Simulation summary

According to r2SCAN (VASP), Zr on Ga's site at the intrinsic stacking fault on (111) in GaAs [F-43m] (charge +1, relative to its site in the bulk on the polar fault's lower-energy side) (remark: not checked against measurements; uncertain by about 0.005 eV from the potential step across the fault) has a site energy ΔE in a hexagonal (h) stacking environment, 0.4 Å from the centre of the planar defect towards the cation-terminated face of -0.171 eV, a relative defect energy ΔE at a hexagonal (h) site 2.9 Å from the fault mid-plane towards the anion-polar face of -0.098 eV, an E_seg (cubic stacking, 3.7 Å from the fault midplane toward the cation face) of -0.088 eV and an E_seg (cubic stacking, 10.2 Å from the fault midplane toward the cation face) of 0.000 eV.
At the PBE0-D3(BJ) level, the gas-phase reaction Ru(Me-amd)3 → Ru(Me-amd)2 + Me-amd (Me-amd: N,N'-dimethylacetamidinato) (remark: not checked against measurements) shows a DH_298 (bond dissociation enthalpy) of 268.0 kJ/mol and a molar reaction entropy Δ_rS_m at 298 K and 1 bar of 206 J/(mol K).
According to transition-state theory with Eckart tunneling on CCSD(T)//ωB97X-D3(BJ), the ligand redistribution Al(CH3)2Cl(g) + SiH2Cl2(g) → AlH(CH3)Cl(g) + SiHCl2CH3(g) (remark: not checked against measurements) has a log10(k∞/cm³ molecule⁻¹ s⁻¹) at 100 °C of -28.1, a log10(k∞/cm³ molecule⁻¹ s⁻¹) at 200 °C of -25.5, a log10(k∞/cm³ molecule⁻¹ s⁻¹) at 300 °C of -23.7 and a log10(k∞/cm³ molecule⁻¹ s⁻¹) at 400 °C of -22.5.
According to r2SCAN-D4//PBE0-D3(BJ), the gas-phase reaction Al(hfac)3 + H2O → Al(OH)(hfac)2 + Hhfac (hfac: hexafluoroacetylacetonato) (remark: not checked against measurements; the saddle lies below the separated products; the barrier from the reactants' complex may be much higher) has a ΔH‡ (298 K), one step, relative to separated reactants of 87.0 kJ/mol.
At the PBEsol + a wind-force scattering model level, the vacancy-mediated Si self-diffusion jump in ZrSi [Cmcm] (migration path of 3.76 Å, initial-to-final site vector (0, 0, -1) in crystal coordinates) (remark: the same calculation in r2SCAN missed its lab check; its sign is often wrong in transition metals) shows a wind effective valence times resistivity, K, with the current parallel to the atomic jump (negative sign for a wind force along the electron flow) of 192 micro-ohm cm.
At the LAK on r2SCAN geometries level, an O atom (bonded to 2 In and 1 Ga at 1.91 to 2.10 Å) in amorphous InGaZnO4 (defect-free, quenched sample 1) (remark: such values missed their lab check; a learned potential made the glass) shows an oxygen-17 quadrupolar coupling C_Q of 4.54 MHz.
According to B2GP-PLYP-D3(BJ)//ωB97X-D3(BJ), the gas-phase dissociation LaCl3(NHMe2) → LaCl2(NHMe2) + Cl (remark: not checked against measurements) has a bond dissociation energy at 0 K of 5.69 eV.
At the r2SCAN+rVV10 level, the reaction H* + H* → H2(g) (recombinative desorption) at two neighbouring top atoms (Si-H and Si-H) on H-covered Si(111) (1.15 nm² cell) (remark: this method missed its lab check on barriers) shows a forward activation energy of 2.43 eV, a reverse barrier from the adsorbed products of 0.14 eV and an overall kinetic barrier for reaction and desorption (largest cumulative climb between any state and a later one) of 2.43 eV.
At the HSE level, Ni on Ge's site in GeSi3 [P-4m2] (an ordered alloy) (remark: less sure for a partly filled d or f shell; this method missed its lab check) shows a transition level ε(0/−) measured from the VBM of 0.62 eV and a transition level ε(0/−) measured down from the CBM of 0.31 eV.
At the LAK with a full core hole on r2SCAN geometries level, an O atom (neighbours Ga at 1.88 Å (which has 4 O), In at 2.06 Å (4 O), In at 2.07 Å (5 O)) in amorphous In-Ga-Zn-O (In:Ga:Zn = 10:1:1) (pristine, quenched model 4, 1 eV broadening, energies calibrated against the measured ZnO peak) (remark: such values missed their lab check; a learned potential made the glass) shows an oxygen K-edge XAS onset (0.25 Mb cross-section threshold) of 531.94 eV, a centroid energy of the O K-edge absorption spectrum between 528 and 548 eV of 538.26 eV, an O K-edge NEXAFS peak position (1st of 4) of 533.4 eV, a photon energy of O K-edge absorption peak 2 of 4 of 534.9 eV, an E_peak (O K-edge absorption, peak 3 of 4) of 541.5 eV and an oxygen K-edge absorption peak energy (4th of 4 peaks) of 546.1 eV.
According to rev-vdW-DF2//r2SCAN+rVV10, the reaction [C4H11O3P]* + Ru(PhEt)(Et-chd) → [C4H11O3P]Ru(PhEt)* + Et-chd (Ru(PhEt)(Et-chd) = (1-ethyl-1,4-cyclohexadiene)(ethylbenzene)ruthenium) at a full inhibitor layer of butylphosphonic acid (bound by BuPO3H2 → PC4H10O3* + ½ H2; 5.7 per nm²) on clean Ru(0001) (in-plane cell area 1.57 nm²) (remark: not checked against measurements; from a constrained structure, not a true saddle; its electronic state is in doubt; the reference layer relaxed to a lower form) has a transition-state energy relative to the separated reactants of 6.49 eV.
According to transition-state theory on ωB97M-V//r2SCAN+rVV10, tetraisopropoxohafnium adsorbed on a full inhibitor layer of acetylacetone (enol) (bound by Hacac + NH2* → C5H7O2* + NH3; 3.4 per nm²), less one molecule per cell, on amorphous Si3N4 with surface densities of 4.3 NH2 and 4.3 NH per nm² (cell footprint 1.16 nm², gas pressure set to 10 Pa) (remark: not checked against measurements; crowded by its periodic images; one patch of a glass that a learned potential made; the slab has a lower form; with estimated vibrations) has a log10 of the fractional coverage of physisorbed or chemisorbed intact molecules in equilibrium with the gas at 250 °C, not counting reactions of -5.7.
According to scalar-relativistic MP2, a neutral Ti atom interacting with a neutral Pd atom in vacuum (lowest electronic state obtained, classical binary collision, repulsive part of the potential only, energy in the centre-of-mass frame) (remark: not checked against measurements; far from CCSD(T), as second order isn't enough) has a MTCS at 100 eV of 3.78 Å², a MTCS at 300 eV of 2.42 Å², a MTCS at 1000 eV of 1.36 Å² and a MTCS at 3000 eV of 0.702 Å².
At the r²SCAN level, molybdenum interstitial in amorphous Ru50Ta50 (seeded in the largest open-volume sites and relaxed, site-averaged) (remark: not checked against measurements; a learned potential made the glass) shows an E_sol (ref. bulk Mo) of 0.59 eV and a solution energy at the transition state of the lowest-barrier hop (bulk Mo reference) of 2.21 eV.
According to harmonic transition-state theory on r2SCAN+rVV10//rev-vdW-DF2, the reaction Co(CH3CH(CH2)NC(CH3)NCH(CH3)CH3)(iPr-amd)* → Co(iPr-amd)* + CH3CH(CH2)NC(CH3)NCH(CH3)CH3* on Co(0001) (iPr-amd: N,N'-diisopropylacetamidinate) (remark: the same calculation in rev-vdW-DF2 missed its lab check on barriers; its magnetic state may differ from rev-vdW-DF2's; the barrier may be far too high, as the path may not begin at the reactant's lowest pose; no saddle was found on the path) has a log10(kf/s⁻¹) at 200 °C of 0.9, a log10(kf/s⁻¹) at 300 °C of 3.3, a log10(kf/s⁻¹) at 400 °C of 5.0 and a log10 of the backward rate constant in site⁻¹ s⁻¹ at 300 °C and unit coverages of -0.5.
At the RPBE on rescaled rev-vdW-DF2 geometries level, substitutional Cl at a top-layer Si site of the Si-terminated NbSi2(10-12) surface (Cl shifts off the site during geometry optimization) (remark: the same calculation in rev-vdW-DF2 missed its lab check on pure metals) shows a reaction energy for substituting Cl for Si, consuming HCl(g) and yielding ½ H2(g) and Si(s) of -0.58 eV and a seg. energy (ref. like site at depth 4.1 Å, negative favors this site) of -4.02 eV.